Relaxed structures from a DFT study of Mg on Si's site next to S on C's site in SiC (P63mc)

They can include metastable forms and reference structures, such as a clean host or a free molecule. Learned potentials proposed many of the starting structures, and made any amorphous part.

A periodic cell (C199MgSSi199, charge +1, net moment 1 μB), relaxed in r2SCAN:
400
Lattice="15.3893 0 0 -7.6947 13.3275 0 0 0 20.1545" pbc="T T T"
Si -0.001 0 0.002
Si 3.078 0 0.002
Si 6.156 0 0.002
Si 9.235 0.001 0.001
Si 12.31 0.001 0.001
Si -1.541 2.667 0.003
Si 1.539 2.666 0.002
Si 4.616 2.666 0.002
Si 7.696 2.667 0.003
Si 10.772 2.666 0.002
Si -3.078 5.331 0.002
Si -0.001 5.332 0.001
Si 3.078 5.333 0
Si 6.156 5.332 0.001
Si 9.234 5.331 0.002
Si -4.617 7.995 0.002
Si -1.539 7.995 0.001
Si 1.539 7.996 0
Si 4.616 7.996 0
Si 7.694 7.995 0.001
Si -6.157 10.662 0.002
Si -3.077 10.662 0.002
Si 0.002 10.661 -0.001
Si 3.078 10.662 0
Si 6.153 10.661 -0.001
C 0 0 1.889
C 3.078 0 1.888
C 6.155 0 1.889
C 9.235 0.001 1.886
C 12.31 0.001 1.886
C -1.54 2.666 1.889
C 1.539 2.665 1.889
C 4.616 2.665 1.889
C 7.696 2.666 1.889
C 10.772 2.666 1.889
C -3.078 5.331 1.889
C -0.001 5.331 1.887
C 3.078 5.332 1.885
C 6.156 5.331 1.887
C 9.234 5.331 1.889
C -4.617 7.995 1.888
C -1.539 7.995 1.887
C 1.539 7.996 1.887
C 4.616 7.996 1.887
C 7.694 7.995 1.887
C -6.156 10.663 1.889
C -3.078 10.663 1.889
C 0.002 10.661 1.884
C 3.078 10.662 1.886
C 6.154 10.661 1.884
Si -0.002 1.778 2.517
Si 3.078 1.775 2.521
Si 6.157 1.778 2.517
Si 9.234 1.777 2.519
Si 12.311 1.777 2.519
Si -1.54 4.443 2.519
Si 1.539 4.445 2.514
Si 4.616 4.445 2.514
Si 7.695 4.443 2.519
Si 10.772 4.442 2.52
Si -3.078 7.107 2.518
Si 0.001 7.108 2.517
Si 3.078 7.108 2.517
Si 6.155 7.108 2.517
Si 9.233 7.107 2.518
Si -4.617 9.772 2.515
Si -1.536 9.772 2.513
Si 1.54 9.773 2.516
Si 4.615 9.773 2.516
Si 7.691 9.772 2.513
Si -6.154 12.441 2.52
Si -3.08 12.441 2.52
Si 0.003 12.437 2.513
Si 3.078 12.438 2.517
Si 6.152 12.437 2.513
C -0.002 1.777 4.41
C 3.078 1.775 4.42
C 6.157 1.777 4.41
C 9.234 1.776 4.414
C 12.311 1.776 4.414
C -1.539 4.443 4.414
C 1.539 4.448 4.406
C 4.616 4.448 4.406
C 7.694 4.443 4.414
C 10.772 4.442 4.415
C -3.078 7.108 4.414
C 0.001 7.108 4.411
C 3.078 7.108 4.412
C 6.154 7.108 4.411
C 9.233 7.108 4.414
C -4.617 9.773 4.409
C -1.533 9.771 4.404
C 1.541 9.771 4.411
C 4.615 9.771 4.411
C 7.688 9.771 4.404
C -6.154 12.441 4.418
C -3.08 12.441 4.418
C 0.006 12.435 4.404
C 3.078 12.437 4.41
C 6.15 12.435 4.404
Si -1.54 2.665 5.036
Si 1.536 2.673 5.025
Si 4.619 2.673 5.025
Si 7.695 2.665 5.036
Si 10.772 2.665 5.036
Si -3.078 5.331 5.036
Si 0 5.332 5.033
Si 3.078 5.333 5.032
Si 6.155 5.332 5.033
Si 9.233 5.331 5.036
Si -4.617 7.996 5.033
Si -1.537 7.995 5.031
Si 1.54 7.996 5.034
Si 4.616 7.996 5.034
Si 7.692 7.995 5.031
Si -3.07 10.658 5.017
Si 0.004 10.66 5.03
Si 3.078 10.661 5.033
Si 6.151 10.66 5.03
Si 9.225 10.658 5.017
Si -1.529 13.324 5.023
Si 1.541 13.326 5.032
Si 4.614 13.326 5.032
Si 7.684 13.324 5.023
Si 3.078 0.001 5.058
C 1.534 2.686 6.903
C 4.621 2.686 6.903
C 7.696 2.666 6.928
C 10.772 2.666 6.926
C 13.848 2.666 6.928
C -3.078 5.332 6.926
C -0.001 5.336 6.922
C 3.078 5.333 6.923
C 6.156 5.336 6.922
C 9.234 5.332 6.926
C -4.617 7.996 6.926
C -1.534 7.994 6.921
C 1.54 7.996 6.924
C 4.615 7.996 6.924
C 7.689 7.994 6.921
C -3.058 10.648 6.9
C 9.213 10.648 6.9
C 0.005 10.659 6.922
C 3.078 10.66 6.924
C 6.15 10.659 6.922
C -1.514 13.319 6.9
C 1.545 13.325 6.921
C 4.61 13.325 6.921
C 7.67 13.319 6.9
C 3.078 0.004 6.986
Si 1.466 0.922 7.54
Si 4.689 0.922 7.54
Si 3.078 3.554 7.546
Si -3.071 8.875 7.548
Si 9.226 8.875 7.548
Si -4.617 11.482 7.509
Si -1.531 11.55 7.542
Si 7.686 11.55 7.542
Si 7.709 0.887 7.555
Si 10.772 0.888 7.553
Si 13.836 0.887 7.555
Si -0.006 3.563 7.555
Si 6.161 3.563 7.555
Si 9.235 3.555 7.556
Si 12.31 3.555 7.556
Si -1.539 6.219 7.551
Si 1.539 6.22 7.553
Si 4.616 6.22 7.553
Si 7.694 6.219 7.551
Si 10.772 6.218 7.554
Si 0.003 8.884 7.552
Si 3.078 8.884 7.554
Si 6.152 8.884 7.552
Si 1.542 11.55 7.552
Si 4.613 11.55 7.552
C 10.772 0.892 9.45
C 1.321 1.004 9.369
C 4.834 1.004 9.369
C 3.078 3.554 9.448
C -1.543 6.223 9.449
C 7.698 6.223 9.449
C -3.061 8.856 9.449
C 9.216 8.856 9.449
C -4.617 11.267 9.358
C -1.53 11.553 9.445
C 7.685 11.553 9.445
Mg 3.078 0.009 9.547
C 7.744 0.887 9.454
C 13.8 0.887 9.454
C -0.021 3.59 9.453
C 6.176 3.59 9.453
C 9.238 3.559 9.453
C 12.307 3.559 9.453
C 1.539 6.223 9.452
C 4.616 6.223 9.452
C 10.772 6.22 9.452
C 0.005 8.885 9.452
C 3.078 8.885 9.452
C 6.15 8.885 9.452
C 1.544 11.55 9.452
C 4.611 11.55 9.452
Si 6.194 0.02 10.049
Si 15.351 0.02 10.049
Si 9.254 0 10.073
Si 12.291 0 10.073
Si 1.516 2.681 10.051
Si 4.639 2.681 10.051
Si 7.701 2.668 10.069
Si 10.772 2.667 10.073
Si 13.843 2.668 10.069
Si -3.079 5.332 10.074
Si -0.005 5.348 10.074
Si 3.078 5.332 10.07
Si 6.16 5.348 10.074
Si 9.234 5.332 10.074
Si -1.523 7.988 10.076
Si 1.543 7.997 10.074
Si 4.612 7.997 10.074
Si 7.678 7.988 10.076
Si 10.772 7.993 10.073
Si -3.045 10.636 10.068
Si 9.2 10.636 10.068
Si 0.01 10.662 10.071
Si 3.078 10.659 10.074
Si 6.146 10.662 10.071
S -4.617 13.321 11.903
C 6.195 0.003 11.964
C 9.249 0.002 11.966
C 12.296 0.002 11.966
C 15.349 0.003 11.964
C -1.541 2.667 11.966
C 1.518 2.696 11.964
C 4.637 2.696 11.964
C 7.696 2.667 11.966
C 10.772 2.668 11.965
C -3.079 5.332 11.965
C -0.009 5.343 11.966
C 3.078 5.336 11.966
C 6.164 5.343 11.966
C 9.235 5.332 11.965
C -4.617 7.999 11.966
C -1.533 7.986 11.966
C 1.539 7.997 11.967
C 4.616 7.997 11.967
C 7.688 7.986 11.966
C -3.058 10.632 11.969
C 9.214 10.632 11.969
C 0.006 10.66 11.967
C 3.078 10.662 11.967
C 6.149 10.66 11.967
Si -0.013 1.784 12.609
Si 6.168 1.784 12.609
Si 9.238 1.779 12.597
Si 12.307 1.779 12.597
Si -1.543 4.445 12.597
Si 7.698 4.445 12.597
Si 10.772 4.443 12.596
Si 1.522 4.477 12.599
Si 4.633 4.477 12.599
Si -3.077 7.104 12.598
Si 0.003 7.109 12.602
Si 3.078 7.113 12.598
Si 6.152 7.109 12.602
Si 9.232 7.104 12.598
Si -1.513 9.743 12.603
Si 7.668 9.743 12.603
Si -4.617 9.762 12.611
Si 1.545 9.771 12.598
Si 4.61 9.771 12.598
Si 0.04 12.438 12.6
Si 3.078 12.437 12.602
Si 6.115 12.438 12.6
Si 3.078 2.019 12.673
Si -6.368 12.324 12.679
Si -2.866 12.324 12.679
C -0.001 1.778 14.502
C 3.078 1.801 14.515
C 6.156 1.778 14.502
C 9.234 1.778 14.494
C 12.31 1.778 14.494
C -1.54 4.444 14.493
C 1.536 4.449 14.495
C 4.619 4.449 14.495
C 7.695 4.444 14.493
C 10.772 4.443 14.492
C -3.078 7.109 14.493
C 0.001 7.109 14.496
C 3.078 7.11 14.493
C 6.155 7.109 14.496
C 9.233 7.109 14.493
C -4.617 9.775 14.501
C -1.535 9.769 14.497
C 1.54 9.773 14.494
C 4.615 9.773 14.494
C 7.69 9.769 14.497
C -6.178 12.428 14.519
C -3.056 12.428 14.519
C 0.007 12.439 14.496
C 3.078 12.438 14.496
C 6.148 12.439 14.496
Si 3.078 0.001 15.112
Si 6.178 0.007 15.141
Si 9.239 0.002 15.123
Si 12.305 0.002 15.123
Si 15.366 0.007 15.141
Si 1.522 2.681 15.139
Si 4.633 2.681 15.139
Si 7.701 2.67 15.122
Si 10.772 2.668 15.118
Si 13.843 2.67 15.122
Si -0.005 5.335 15.122
Si 3.078 5.337 15.122
Si 6.16 5.335 15.122
Si 9.235 5.331 15.118
Si 12.31 5.331 15.118
Si -1.538 7.991 15.123
Si 1.54 7.997 15.12
Si 4.616 7.997 15.12
Si 7.693 7.991 15.123
Si 10.772 7.99 15.122
Si -3.072 10.642 15.141
Si 9.227 10.642 15.141
Si 0.006 10.66 15.123
Si 3.078 10.662 15.12
Si 6.149 10.66 15.123
C 3.078 0 16.995
C 6.16 0.001 17.016
C 9.234 0.001 17.008
C 12.31 0.001 17.008
C 15.385 0.001 17.016
C -1.541 2.667 17.008
C 1.536 2.669 17.015
C 4.619 2.669 17.015
C 7.696 2.667 17.008
C 10.772 2.667 17.006
C -3.079 5.331 17.005
C -0.001 5.332 17.008
C 3.078 5.332 17.007
C 6.157 5.332 17.008
C 9.234 5.331 17.005
C -4.617 7.996 17.008
C -1.539 7.996 17.008
C 1.539 7.997 17.006
C 4.616 7.997 17.006
C 7.695 7.996 17.008
C -3.077 10.659 17.016
C 0.001 10.662 17.007
C 3.078 10.662 17.006
C 6.154 10.662 17.007
C 9.232 10.659 17.016
Si 1.537 0.89 17.64
Si 4.619 0.89 17.64
Si 7.7 0.892 17.644
Si 10.772 0.891 17.64
Si 13.845 0.892 17.644
Si -0.005 3.557 17.644
Si 3.078 3.558 17.643
Si 6.16 3.557 17.644
Si 9.235 3.556 17.639
Si 12.309 3.556 17.639
Si -1.541 6.219 17.64
Si 1.538 6.221 17.639
Si 4.617 6.221 17.639
Si 7.696 6.219 17.64
Si 10.772 6.218 17.639
Si -3.078 8.88 17.644
Si 0.001 8.884 17.639
Si 3.078 8.885 17.638
Si 6.154 8.884 17.639
Si 9.233 8.88 17.644
Si -4.617 11.549 17.641
Si -1.535 11.549 17.644
Si 7.69 11.549 17.644
Si 1.541 11.551 17.639
Si 4.615 11.551 17.639
C 1.54 0.888 19.531
C 4.615 0.888 19.531
C 7.695 0.89 19.535
C 10.772 0.89 19.531
C 13.849 0.89 19.535
C -0.001 3.554 19.534
C 3.078 3.555 19.533
C 6.156 3.554 19.534
C 9.234 3.555 19.532
C 12.311 3.555 19.532
C -1.54 6.219 19.531
C 1.538 6.22 19.531
C 4.617 6.22 19.531
C 7.695 6.219 19.531
C 10.772 6.219 19.532
C -3.078 8.884 19.534
C 0 8.884 19.531
C 3.078 8.885 19.531
C 6.155 8.884 19.531
C 9.234 8.884 19.534
C -4.617 11.552 19.531
C -1.538 11.55 19.533
C 1.539 11.551 19.531
C 4.616 11.551 19.531
C 7.694 11.55 19.533

A periodic cell (C199MgSSi199), relaxed in r2SCAN:
400
Lattice="15.3893 0 0 -7.6947 13.3275 0 0 0 20.1545" pbc="T T T"
Si -0.001 0 0.003
Si 3.077 0 0.004
Si 6.155 0 0.003
Si 9.234 0.001 0.001
Si 12.31 0.001 0.001
Si -1.541 2.667 0.004
Si 1.539 2.666 0.003
Si 4.616 2.666 0.003
Si 7.696 2.667 0.004
Si 10.772 2.666 0.002
Si -3.079 5.331 0.002
Si -0.001 5.332 0.001
Si 3.077 5.333 0
Si 6.156 5.332 0.001
Si 9.233 5.331 0.002
Si -4.617 7.995 0.004
Si -1.539 7.996 0.001
Si 1.538 7.997 0
Si 4.616 7.997 0
Si 7.694 7.996 0.001
Si -6.157 10.662 0.003
Si -3.078 10.662 0.003
Si 0.001 10.661 0
Si 3.077 10.662 0
Si 6.154 10.662 0
C 0 0 1.889
C 3.077 0 1.888
C 6.155 0 1.889
C 9.234 0.001 1.886
C 12.31 0.001 1.886
C -1.54 2.666 1.889
C 1.539 2.666 1.889
C 4.616 2.666 1.889
C 7.695 2.666 1.889
C 10.772 2.666 1.889
C -3.079 5.331 1.889
C -0.002 5.332 1.886
C 3.077 5.333 1.884
C 6.156 5.332 1.887
C 9.233 5.331 1.889
C -4.617 7.996 1.889
C -1.539 7.996 1.886
C 1.538 7.997 1.886
C 4.616 7.997 1.886
C 7.694 7.996 1.886
C -6.156 10.663 1.889
C -3.078 10.663 1.889
C 0.001 10.662 1.884
C 3.077 10.662 1.886
C 6.154 10.662 1.884
Si -0.002 1.778 2.52
Si 3.077 1.775 2.525
Si 6.156 1.778 2.52
Si 9.233 1.777 2.521
Si 12.311 1.777 2.521
Si -1.54 4.443 2.521
Si 1.539 4.445 2.516
Si 4.616 4.445 2.516
Si 7.694 4.443 2.521
Si 10.772 4.443 2.521
Si -3.078 7.108 2.521
Si 0 7.109 2.518
Si 3.077 7.109 2.518
Si 6.155 7.109 2.518
Si 9.233 7.108 2.521
Si -4.617 9.773 2.52
Si -1.537 9.773 2.516
Si 1.539 9.774 2.518
Si 4.616 9.774 2.518
Si 7.692 9.773 2.516
Si -6.154 12.441 2.525
Si -3.081 12.441 2.525
Si 0.002 12.438 2.516
Si 3.077 12.439 2.518
Si 6.153 12.438 2.516
C -0.002 1.778 4.41
C 3.077 1.775 4.419
C 6.156 1.778 4.41
C 9.233 1.777 4.414
C 12.311 1.777 4.414
C -1.539 4.443 4.414
C 1.539 4.449 4.404
C 4.616 4.449 4.404
C 7.694 4.443 4.414
C 10.772 4.443 4.415
C -3.078 7.108 4.414
C 0.001 7.109 4.411
C 3.077 7.11 4.411
C 6.154 7.109 4.411
C 9.233 7.108 4.414
C -4.617 9.772 4.41
C -1.534 9.771 4.404
C 1.54 9.773 4.411
C 4.615 9.773 4.411
C 7.689 9.771 4.404
C -6.154 12.441 4.419
C -3.081 12.441 4.419
C 0.004 12.436 4.404
C 3.077 12.438 4.411
C 6.15 12.436 4.404
Si -1.538 2.665 5.039
Si 1.538 2.674 5.028
Si 4.617 2.674 5.028
Si 7.693 2.665 5.039
Si 10.772 2.665 5.039
Si -3.078 5.332 5.039
Si 0.001 5.333 5.035
Si 3.077 5.334 5.034
Si 6.154 5.333 5.035
Si 9.233 5.332 5.039
Si -4.617 7.998 5.039
Si -1.537 7.997 5.035
Si 1.539 7.997 5.035
Si 4.616 7.997 5.035
Si 7.692 7.997 5.035
Si -3.072 10.658 5.028
Si 0.002 10.661 5.034
Si 3.077 10.662 5.035
Si 6.153 10.661 5.034
Si 9.227 10.658 5.028
Si -1.533 13.324 5.028
Si 1.539 13.326 5.035
Si 4.615 13.326 5.035
Si 7.687 13.324 5.028
Si 3.077 0 5.071
C -1.54 2.666 6.929
C 1.535 2.688 6.902
C 4.62 2.687 6.902
C 7.694 2.666 6.929
C 10.772 2.666 6.927
C -3.078 5.331 6.927
C -0.001 5.337 6.922
C 3.077 5.336 6.922
C 6.156 5.337 6.922
C 9.233 5.331 6.927
C -4.617 7.997 6.929
C -1.535 7.994 6.922
C 1.54 7.998 6.924
C 4.615 7.998 6.924
C 7.69 7.994 6.922
C -3.062 10.648 6.902
C 9.216 10.648 6.902
C 0.004 10.66 6.922
C 3.077 10.661 6.924
C 6.151 10.66 6.922
C -1.519 13.32 6.902
C 1.543 13.326 6.922
C 4.611 13.326 6.922
C 7.673 13.32 6.902
C 3.077 0 6.98
Si 1.479 0.923 7.548
Si 4.676 0.923 7.548
Si 3.077 3.555 7.546
Si -4.617 11.482 7.548
Si -1.539 11.551 7.546
Si 7.694 11.551 7.546
Si 7.703 0.886 7.558
Si 10.772 0.887 7.554
Si 13.841 0.886 7.558
Si -0.002 3.563 7.558
Si 6.157 3.563 7.558
Si 9.233 3.554 7.557
Si 12.311 3.554 7.557
Si -1.538 6.221 7.554
Si 1.539 6.221 7.554
Si 4.616 6.221 7.554
Si 7.692 6.221 7.554
Si 10.772 6.22 7.557
Si -3.071 8.88 7.558
Si 0.001 8.885 7.554
Si 3.077 8.885 7.554
Si 6.154 8.885 7.554
Si 9.226 8.88 7.558
Si 1.54 11.55 7.554
Si 4.615 11.55 7.554
C 1.329 1.01 9.371
C 4.826 1.01 9.371
C 3.077 3.557 9.446
C -4.617 11.309 9.371
C -1.538 11.55 9.446
C 7.692 11.55 9.446
C 7.74 0.885 9.455
C 10.772 0.89 9.45
C 13.804 0.885 9.455
C -0.02 3.596 9.455
C 6.175 3.596 9.455
C 9.236 3.556 9.454
C 12.308 3.556 9.453
C -1.54 6.22 9.45
C 1.539 6.224 9.452
C 4.616 6.224 9.452
C 7.695 6.22 9.45
C 10.772 6.216 9.453
C -3.052 8.848 9.455
C 9.207 8.848 9.455
C 0.003 8.883 9.452
C 3.077 8.885 9.452
C 6.151 8.883 9.452
C 1.542 11.549 9.452
C 4.613 11.549 9.452
Mg 3.077 0 9.567
Si 6.178 0.019 10.041
Si 15.366 0.019 10.041
Si 1.511 2.676 10.041
Si 4.644 2.676 10.041
Si -3.083 10.633 10.041
Si 9.238 10.633 10.041
Si 9.25 0 10.071
Si 12.294 0 10.071
Si 7.696 2.667 10.066
Si 10.772 2.666 10.071
Si 13.848 2.667 10.066
Si -3.078 5.332 10.071
Si -0.008 5.346 10.071
Si 3.077 5.33 10.067
Si 6.163 5.346 10.071
Si 9.233 5.332 10.071
Si -1.531 7.983 10.071
Si 1.54 7.998 10.072
Si 4.614 7.998 10.072
Si 7.685 7.983 10.071
Si 10.772 7.994 10.066
Si -0.002 10.663 10.067
Si 3.077 10.66 10.072
Si 6.156 10.663 10.067
S 3.078 0 11.912
C 6.193 0.002 11.963
C 9.247 0.001 11.966
C 12.296 0.001 11.966
C 15.351 0.002 11.963
C -1.54 2.666 11.965
C 1.518 2.697 11.963
C 4.636 2.697 11.963
C 7.695 2.666 11.965
C 10.772 2.667 11.965
C -0.009 5.343 11.966
C 3.077 5.337 11.966
C 6.163 5.343 11.966
C 9.234 5.331 11.965
C 12.31 5.331 11.965
C -4.617 7.996 11.965
C -1.533 7.984 11.966
C 1.539 7.997 11.966
C 4.616 7.997 11.966
C 7.688 7.984 11.966
C -3.061 10.629 11.963
C 9.216 10.629 11.963
C 0.004 10.66 11.966
C 3.077 10.662 11.966
C 6.151 10.66 11.966
Si -0.01 1.783 12.604
Si 6.164 1.783 12.604
Si 9.236 1.779 12.595
Si 12.308 1.779 12.595
Si -1.542 4.445 12.595
Si 7.697 4.445 12.595
Si 10.772 4.443 12.593
Si 1.522 4.475 12.595
Si 4.633 4.475 12.595
Si -3.078 7.105 12.595
Si 0.001 7.11 12.599
Si 3.077 7.113 12.595
Si 6.153 7.11 12.599
Si 9.233 7.105 12.595
Si -1.52 9.744 12.595
Si 7.674 9.744 12.595
Si -4.617 9.763 12.604
Si 1.543 9.771 12.595
Si 4.612 9.771 12.595
Si 0.036 12.438 12.595
Si 3.077 12.437 12.599
Si 6.119 12.438 12.595
Si 3.077 2.017 12.671
Si -6.364 12.319 12.671
Si -2.871 12.319 12.671
C -0.001 1.777 14.501
C 3.077 1.803 14.517
C 6.155 1.778 14.501
C 9.234 1.777 14.493
C 12.31 1.777 14.493
C -1.54 4.444 14.493
C 1.536 4.449 14.495
C 4.619 4.449 14.495
C 7.694 4.444 14.493
C 10.772 4.443 14.491
C -3.078 7.108 14.493
C 0.001 7.109 14.496
C 3.077 7.11 14.493
C 6.154 7.109 14.496
C 9.233 7.108 14.493
C -4.617 9.774 14.501
C -1.535 9.768 14.495
C 1.54 9.773 14.493
C 4.615 9.773 14.493
C 7.69 9.768 14.495
C -6.178 12.427 14.517
C -3.056 12.427 14.517
C 0.006 12.438 14.495
C 3.077 12.438 14.496
C 6.148 12.438 14.495
Si 3.077 0 15.108
Si 6.176 0.006 15.137
Si 9.238 0.002 15.12
Si 12.306 0.002 15.12
Si 15.368 0.006 15.137
Si 1.523 2.681 15.137
Si 4.632 2.681 15.137
Si 7.7 2.669 15.119
Si 10.772 2.667 15.116
Si 13.844 2.669 15.119
Si -0.004 5.335 15.12
Si 3.077 5.337 15.119
Si 6.159 5.335 15.12
Si 9.234 5.331 15.116
Si 12.31 5.331 15.116
Si -1.538 7.992 15.12
Si 1.539 7.997 15.118
Si 4.615 7.997 15.118
Si 7.693 7.992 15.12
Si 10.772 7.991 15.119
Si -3.073 10.641 15.137
Si 9.227 10.641 15.137
Si 0.005 10.659 15.119
Si 3.077 10.662 15.118
Si 6.15 10.66 15.119
C 3.077 0 16.994
C 6.159 0.001 17.015
C 9.234 0.001 17.007
C 12.31 0.001 17.007
C 15.385 0.001 17.015
C -1.541 2.667 17.008
C 1.536 2.669 17.015
C 4.619 2.669 17.015
C 7.695 2.667 17.008
C 10.772 2.666 17.005
C -3.079 5.331 17.005
C -0.002 5.332 17.007
C 3.077 5.332 17.006
C 6.156 5.332 17.007
C 9.233 5.331 17.005
C -4.617 7.995 17.008
C -1.54 7.996 17.007
C 1.539 7.997 17.005
C 4.616 7.997 17.005
C 7.694 7.996 17.007
C -3.077 10.659 17.015
C 0 10.662 17.006
C 3.077 10.662 17.005
C 6.154 10.662 17.006
C 9.232 10.659 17.015
Si 1.537 0.89 17.639
Si 4.618 0.89 17.639
Si 7.699 0.891 17.643
Si 10.772 0.891 17.639
Si 13.845 0.891 17.643
Si -0.005 3.557 17.643
Si 3.077 3.559 17.643
Si 6.16 3.557 17.643
Si 9.235 3.555 17.638
Si 12.309 3.555 17.638
Si -1.541 6.219 17.639
Si 1.538 6.221 17.638
Si 4.617 6.221 17.638
Si 7.696 6.219 17.639
Si 10.772 6.218 17.638
Si -3.078 8.88 17.643
Si 0 8.884 17.638
Si 3.077 8.885 17.637
Si 6.155 8.884 17.638
Si 9.233 8.88 17.643
Si -4.617 11.549 17.639
Si -1.536 11.549 17.643
Si 7.691 11.549 17.643
Si 1.54 11.551 17.638
Si 4.615 11.551 17.638
C 1.54 0.888 19.531
C 4.615 0.888 19.531
C 7.695 0.89 19.534
C 10.772 0.89 19.531
C 13.849 0.89 19.534
C -0.001 3.555 19.534
C 3.077 3.555 19.533
C 6.156 3.555 19.534
C 9.234 3.555 19.532
C 12.31 3.555 19.532
C -1.54 6.219 19.531
C 1.538 6.22 19.53
C 4.617 6.22 19.53
C 7.695 6.219 19.531
C 10.772 6.219 19.532
C -3.079 8.885 19.534
C -0.001 8.885 19.53
C 3.077 8.885 19.53
C 6.155 8.885 19.53
C 9.233 8.885 19.534
C -4.617 11.552 19.531
C -1.539 11.551 19.533
C 1.539 11.551 19.53
C 4.616 11.551 19.53
C 7.693 11.551 19.533
